Calculated properties

1. corundum (Al2O3), Ta_i defect, charge 0, spin 1/2, about C1 symmetry, nucleus: Al with 6 O at 1.83 to 2.05 Å, 2.96 Å from the atom with the most spin: DD-PBE0 on HSE06 geometries ²⁷Al nuclear quadrupole coupling constant (NQCC) -5.67 MHz, atomic spin population (Voronoi partitioning) 0.004 electrons